Computed values

| formula | space group | case | functional | result | measured |
|---|---|---|---|---|---|
| Os2IrSbTe5 | Pnma | - | r2SCAN meta-GGA | calculated density 10.40 g/cm^3; formation energy ΔE_cp relative to the most competing phases 59 meV per atom; atomisation energy per atom 4.34 eV per atom | - |
| CuZnSe2 | R3m | - | DFT (PBEsol) | calculated density 5.69 g/cm^3; formation energy ΔE_cp relative to the most competing phases 36 meV per atom; total density of states (TDOS) at E_F 0.47 per eV per atom | - |
| Fe8MnTa7Sb8 | F-43m | - | r2SCAN meta-GGA | calculated density 11.01 g/cm^3; atomisation energy per atom 5.01 eV per atom | - |
| MoGe | P213 | - | r2SCAN meta-GGA | calculated density 9.12 g/cm^3; formation energy ΔE_cp relative to the most competing phases 73 meV per atom; atomisation energy per atom 4.83 eV per atom; total density of states (TDOS) at E_F 0.67 per eV per atom | - |
| CaLi2H4 | Pnma | - | r2SCAN meta-GGA | calculated density 1.33 g/cm^3; formation energy ΔE_cp relative to the most competing phases 78 meV per atom; atomisation energy per atom 2.56 eV per atom | - |
| TiTe (titanium(II) telluride) | P4/nmm | - | r2SCAN+D4 | calculated density 6.37 g/cm^3; formation energy ΔE_cp relative to the most competing phases 48 meV per atom; total density of states (TDOS) at E_F 0.48 per eV per atom | - |
| MnVF4 | P2/m | - | r2SCAN+U | calculated density 3.85 g/cm^3; formation energy ΔE_cp relative to the most competing phases 30 meV per atom | - |
| Sc2Pt2SnTe | I-42d | - | r2SCAN meta-GGA | calculated density 9.29 g/cm^3; formation energy ΔE_cp relative to the most competing phases -22 meV per atom; atomisation energy per atom 5.36 eV per atom | - |
| ZnBe2Pt2 | Immm | ISPIN = 1 | r2SCAN meta-GGA | calculated density 12.60 g/cm^3; atomisation energy per atom 4.65 eV per atom; total density of states (TDOS) at E_F 0.195 per eV per atom | - |
| Ti4SiC3 | R-3m | - | r2SCAN meta-GGA | calculated density 4.56 g/cm^3; formation energy ΔE_cp relative to the most competing phases 40 meV per atom; atomisation energy per atom 6.68 eV per atom; total density of states (TDOS) at E_F 0.25 per eV per atom | Ti4SiC3 (P63/mmc): density = 4.59 g/cm³ (theoretical density from lattice parameters) |
| SbNOF6 | P-1 | no spin | r2SCAN+rVV10 | calculated density 3.67 g/cm^3; atomisation energy per atom 3.68 eV per atom | - |
| AlFeN2 | P-4m2 | - | r2SCAN meta-GGA | calculated density 4.26 g/cm^3; formation energy ΔE_cp relative to the most competing phases 56 meV per atom; atomisation energy per atom 5.29 eV per atom | - |
| LaSiAsP2 | Pna21 | - | r2SCAN meta-GGA | calculated density 4.43 g/cm^3; formation energy ΔE_cp relative to the most competing phases -33 meV per atom; atomisation energy per atom 4.53 eV per atom | - |
| Mo4Tl2O13 | R3 | - | r2SCAN+U | calculated density 5.71 g/cm^3; formation energy ΔE_cp relative to the most competing phases 20 meV per atom | - |
| ZnBe2S3 | Imm2 | - | r2SCAN meta-GGA | calculated density 3.11 g/cm^3; formation energy ΔE_cp relative to the most competing phases 17 meV per atom; atomisation energy per atom 4.11 eV per atom | - |
| ordered Ga0.25Al0.75Sb | P-43m | - | r2SCAN+rVV10 | calculated density 4.56 g/cm^3; formation energy ΔE_cp relative to the most competing phases 2 meV per atom; atomisation energy per atom 3.41 eV per atom | - |
| Cr11Rb8Cs2Te16 | Cm | - | r2SCAN meta-GGA | calculated density 4.41 g/cm^3; formation energy ΔE_cp relative to the most competing phases 37 meV per atom; atomisation energy per atom 2.94 eV per atom | - |
| Bi2SF4 | R3m | - | r2SCAN+rVV10 | calculated density 8.10 g/cm^3; formation energy ΔE_cp relative to the most competing phases 60 meV per atom; atomisation energy per atom 3.73 eV per atom | - |
| Sc3LuLi4C2O4 | R3m | - | r2SCAN meta-GGA | calculated density 4.76 g/cm^3; formation energy ΔE_cp relative to the most competing phases 24 meV per atom; atomisation energy per atom 5.56 eV per atom | - |
| V2CTe | P63/mmc | - | DFT (PBEsol) | calculated density 7.49 g/cm^3; total density of states (TDOS) at E_F 0.93 per eV per atom | - |
| La2CaSi2S2 | R-3m | - | r2SCAN meta-GGA | calculated density 4.45 g/cm^3; formation energy ΔE_cp relative to the most competing phases -8 meV per atom; atomisation energy per atom 5.32 eV per atom; total density of states (TDOS) at E_F 0.25 per eV per atom | - |
| AlFeF6 | R-3 | - | r2SCAN+U | calculated density 3.51 g/cm^3; formation energy ΔE_cp relative to the most competing phases 13 meV per atom | - |
| K3SrScTi3O10 | Pm | - | r2SCAN meta-GGA | calculated density 3.30 g/cm^3; formation energy ΔE_cp relative to the most competing phases 80 meV per atom; atomisation energy per atom 5.85 eV per atom | - |
| MgSr2TeO6 | C2/m | - | r2SCAN meta-GGA | calculated density 5.65 g/cm^3; formation energy ΔE_cp relative to the most competing phases -64 meV per atom; atomisation energy per atom 5.01 eV per atom | - |
| LaBa7Si16 | P-3m1 | - | r2SCAN+rVV10 | calculated density 4.34 g/cm^3; formation energy ΔE_cp relative to the most competing phases 28 meV per atom; atomisation energy per atom 4.51 eV per atom; total density of states (TDOS) at E_F 0.25 per eV per atom | - |
| Cu2BaO4 | Pnma | - | r2SCAN+U | calculated density 4.97 g/cm^3; formation energy ΔE_cp relative to the most competing phases 32 meV per atom | - |
| BaGeO3 (barium metagermanate) | P63cm | - | r2SCAN meta-GGA | calculated density 6.00 g/cm^3; formation energy ΔE_cp relative to the most competing phases 107 meV per atom; atomisation energy per atom 5.28 eV per atom | BaGeO3 (hexagonal): density = 4.73 g/cm³ |
| ordered GaSiAsTe0.5Se0.5 | P3m1 | - | vdW-DF3-opt2 | calculated density 4.56 g/cm^3; formation energy ΔE_cp relative to the most competing phases 50 meV per atom | - |
| MoFeO3 | R-3 | - | r2SCAN+U | calculated density 5.98 g/cm^3 | - |
| Cs2NiO2 | I4/mmm | - | r2SCAN+U | calculated density 4.50 g/cm^3; formation energy ΔE_cp relative to the most competing phases -33 meV per atom | - |
| InBa3P3 | Cmce | - | r2SCAN meta-GGA | calculated density 4.51 g/cm^3; formation energy ΔE_cp relative to the most competing phases 23 meV per atom; atomisation energy per atom 3.80 eV per atom | - |
| BiLiSe2 | Fd-3m | - | r2SCAN meta-GGA | calculated density 6.37 g/cm^3; formation energy ΔE_cp relative to the most competing phases -14 meV per atom; atomisation energy per atom 3.05 eV per atom | - |